Computed values

r2SCAN run on Ca1 Sr2 [I4/mmm, tetragonal], (110) slab, 8.7 Å slab finished: calculated E_gap = 0.00 eV
rMS-RPBEl run on Ag1 Hf1 Sc1 [Pnma, orthorhombic], (001) slab, 6.0 Å slab finished: density of states N(E) averaged over approximately EF ± 0.2 eV = 1.932 states/eV per atom
r²SCAN+SOC run on Ag8 Sn1 [I4/mmm, tetragonal], (001) slab, 6.1 Å slab finished: calculated E_gap = 0.00 eV
PBEsol run on Zr4C3P [R-3m] finished: minimum optical phonon frequency ω_min at the Γ point (imaginary modes negative) = 121.6 cm-1
r2SCAN run on Mo3 Nb5 [P4/mmm, tetragonal], neutral Nb vacancy (V(Nb)) (site 2 of 3), 32-atom simulation cell finished: mean outward displacement of first-shell atoms from the defect site = -0.020 Å, largest displacement of a host atom = 0.044 Å
HSE06 run on Rb3KNa2Bi2 [P3m1], Sn substituting for Bi (site 1 of 2), 1 in 8 finished: calculated max. energy gap near EF = 0.349 eV, calculated highest occupied to lowest unoccupied eigenvalue gap = 0.349 eV, total spin magnetic moment of the cell = 3 Bohr magnetons, maximum atom-resolved spin moment = 0.503 Bohr magnetons
MACE-MPA-0 (machine-learned potential) run on Cu5 Ga2 Mg1 [P4/mmm, tetragonal], neutral Cu vacancy (V(Cu)) (14-fold site), 32-atom cell, chemical potentials of the pure elements finished: formation enthalpy = 0.24 eV
PET-OMat-S (machine-learned potential) run on Co1 Rh1 Sn1 Ti1 [F-43m, cubic] (remark: not the ground state) finished: average volume per atom = 15.2 Å³/atom
HSE06 run on Al1 Cu1 Ni1 Zn1 [P4mm, tetragonal], (110) slab, 6.1 Å slab (remark: doubtful: it includes the strain energy of another functional's geometry) finished: surface energy γ = 1.44 J m⁻²
PBEsol run on Al3 As5 In3 P1 [P1, triclinic] finished: average volume per atom = 24.9 Å³/atom
HSE12 run on ordered Sc₂Si₀.₅Ge₀.₅S [P2/m, monoclinic] finished: calculated E_gap = 0.00 eV
r2SCAN run on RuCo2PtAl4 [C2/m] finished: density of states N(E) averaged over approximately EF ± 0.4 eV = 0.326 states/eV per atom
r2SCAN run on Rb4Hg2O [C2/m], (010) surface, 8.5 Å film finished: avg. NN distance rNN = 2.675 Å, film thickness t from the outermost nuclear positions = 7.111 Å, shortest interatomic contact = 2.513 Å
PET-OMat-S (machine-learned potential) run on Co2 Hf3 Ni1 Si3 [P3m1, trigonal], neutral Hf vacancy (V(Hf)) (next to 3 Co, 1 Ni and 6 Si), 36-atom cell, chemical potentials of the pure elements finished: formation enthalpy = 2.60 eV
revTPSS run on C8 Mo1 Si7 [P3m1, trigonal], Ge substituting for Si (Ge(Si)) (site 3 of 7), 14.3% Ge doping finished: density of states N(E) averaged over approximately EF ± 0.4 eV = 0.121 states/eV per atom
r²SCAN+D3(BJ)-ATM run on F6 Mo1 Na2 [P-31m, trigonal], neutral Mo on the Na site (Mo(Na)), 27-atom simulation cell finished: total spin magnetic moment of the cell = 11 Bohr magnetons, maximum atom-resolved spin moment = 2.027 Bohr magnetons